DFT results

[r²SCAN] CaCo2Ge2 (space group I4/mmm, tetragonal): formation energy from the elements = -0.41 eV/atom
[r²SCAN] Cs2In7Sb (space group P-4m2): formation energy from the elements = -0.26 eV/atom
[HSE06+D3] InVO4 (space group Cmcm): formation energy from the elements = -2.09 eV/atom
[r²SCAN] ilmenite-type MgGeO3 (space group R-3), no spin: formation energy from the elements = -2.35 eV/atom [measured: MgGeO3 (phase not stated): formation enthalpy -1208.3 kJ/mol, or -2.5046 eV/atom (298 K)]
[r²SCAN] Mn2Pd7Sn3 (space group I4/mmm, tetragonal): formation energy from the elements = -0.51 eV/atom
[r²SCAN+rVV10] AgTaS2 (space group P63mc, hexagonal): formation energy from the elements = -0.87 eV/atom
[r²SCAN+rVV10] Ga2Si2O7 (space group C2/c, monoclinic): formation energy from the elements = -2.62 eV/atom
[r²SCAN+rVV10] anti-PbCl2-type dirubidium sulfide: formation energy from the elements = -1.23 eV/atom [measured: Rb2S (Fm-3m): formation enthalpy -361 kJ/mol, or -1.25 eV/atom (298 K)]
[revTPSS] VCr (space group Pm-3m, cubic): formation energy from the elements = -0.07 eV/atom
[r²SCANh] ZnGaAsS (space group R3m): formation energy from the elements = -0.71 eV/atom
[r²SCAN] Tb2V2O7 (space group Fd-3m): formation energy from the elements = -3.25 eV/atom
[r²SCAN] NaTaN2 (space group R-3m, rhombohedral): formation energy from the elements = -1.12 eV/atom
[r²SCAN] Ta5W2 (space group R-3m): formation energy from the elements = -0.07 eV/atom
[r²SCAN+U] NdVO3 (space group P21/m, monoclinic): formation energy from the elements = -3.22 eV/atom
[r²SCAN+rVV10] pyrochlore yttrium dititanate: formation energy from the elements = -3.71 eV/atom [measured: formation enthalpy -3874 kJ/mol (298 K)]
[HSE06+D3] BaAgSeF (space group P4/nmm, tetragonal): formation energy from the elements = -2.28 eV/atom
[r²SCAN] TaNi5Zn2 (space group I4/mmm): formation energy from the elements = -0.30 eV/atom
[r²SCAN] Ti3IrO (space group Cmcm, orthorhombic): formation energy from the elements = -1.60 eV/atom
[r²SCAN+rVV10] AgZn2GaSe4 (space group I-42m, tetragonal): formation energy from the elements = -0.66 eV/atom
[r²SCAN+rVV10] Hf2(CN2)N2 (space group P-3m1): formation energy from the elements = -1.34 eV/atom
[r²SCAN+rVV10] La2BiTe (space group R-3m, rhombohedral): formation energy from the elements = -1.59 eV/atom
[r²SCAN+rVV10] MgSb3O6 (space group R-3): formation energy from the elements = -1.61 eV/atom
[r²SCAN] inverse perovskite Nd3InN: formation energy from the elements = -1.04 eV/atom
[r²SCAN] Mn4Ta2O9 (space group P-3c1, trigonal): formation energy from the elements = -2.52 eV/atom